First-principles data

r2SCAN+rVV10 gives a gain peak (mostly the symmetric C-H stretch of CH3 bonded to C) in the infrared difference spectrum (after less before, reacting groups only, field normal to the surface, 20 cm-1 line width) of the step Hf(NEtMe)4 → Hf(NEtMe)3* + NEtMe* on bare α-quartz SiO2(0001), closed by siloxane bridges (1.4 nm² surface cell) (remark: such values missed their lab check in r2SCAN+rVV10; the product may have lower forms) a harmonic wavenumber of 3014 cm-1.
rev-vdW-DF2 gives the band of the Ge-O stretch of OH bonded to Ge (one mode per cell) at the reacting site after the step H2O(g) → OH* + H* (at the two atoms of one dimer (bare Ge and bare Ge)) on Si(001)-(2×1) surface terminated with hydrogen except at the reaction site (2.4 nm² surface cell) (remark: the product may have lower forms) a harmonic wavenumber of 608 cm-1.
r2SCAN+rVV10 predicts that a loss peak (mostly the scissor of NH2 bonded to Si) in the infrared difference spectrum (after less before, reacting groups only, field normal to the surface, 20 cm-1 line width) of the step N-H* + Hf(NEtMe)4 → N-Hf(NEtMe)3* + HNEtMe on (0001) face of beta-Si3N4 carrying 6.0 NH2 sites and 6.0 NH sites per nm² (1.5 nm² surface cell) (remark: such values missed their lab check in r2SCAN+rVV10; the product may have lower forms) has a harmonic wavenumber of 1535 cm-1.
r2SCAN predicts that antisite C on the Si sublattice (C_Si) in 4H-silicon carbide [P6_3mc] (4H polytype, charge 0, C3v symmetry, local vibrational mode: the 3rd highest of 3, mainly a stretch of C-C, in a phonon gap) (remark: its lab check passed, but had no case like this) has a harmonic wavenumber of 680 cm-1, a harmonic wavenumber (¹³C in place of ¹²C at the defect's C) of 677 cm-1 and a harmonic wavenumber (¹³C in place of ¹²C at a C 1.69 Å from the defect's C) of 666 cm-1.
r2SCAN+rVV10 gives the band of the antisymmetric Mo-F stretch of F bonded to Mo (mixed with the bend of OH bonded to two Al; 2 modes per cell) at the reacting site before the step O-H* + O-MoF5* → (O)2MoF4* + HF (earlier: MoF6 binds at O-H and loses F as HF) on hydroxylated (0001) surface of α-Al2O3 at a bridging OH coverage of 15.3 nm⁻² (1.4 nm² surface cell) (remark: such values missed their lab check in r2SCAN+rVV10; less sure, as it couples to atoms that were held) a harmonic wavenumber (intensity-weighted mean) of 615 cm-1.
PBEsol predicts that the band of the Si-N stretch of N bonded to two C, Hf and Si (mixed with the skeletal bend at N bonded to two C, Hf and Si; symmetric Si-C stretch of CH3 bonded to Si; one mode per cell) at the reacting site after the step O-H* + SiMe2(NMe2)2 → O-SiMe2(NMe2)* + HNMe2 on hydroxylated (-111)-oriented monoclinic HfO2 surface with 2.3 × 10¹⁴ terminal and 2.3 × 10¹⁴ bridging OH per cm² (1.3 nm² surface cell) (remark: such values missed their lab check in r2SCAN+rVV10; the product may have lower forms) has a harmonic wavenumber of 588 cm-1.
r2SCAN+rVV10 predicts that the band of the C-H stretch of CH3 bonded to N (the 3rd highest in wavenumber of 3 such; one mode per cell) at the reacting site after the step N-H* + Hf(NMe2)4 → N-Hf(NMe2)3* + HNMe2 on AlN(10-10) fully covered with Al–NH2 and N–H groups (one adsorbate per top-layer Al or N) (0.9 nm² surface cell) (remark: noisy force constants; the product may have lower forms) has a harmonic wavenumber of 2878 cm-1, an anharmonic wavenumber (Morse estimate) of 2747 cm-1 and a harmonic wavenumber with D in place of H of 2078 cm-1.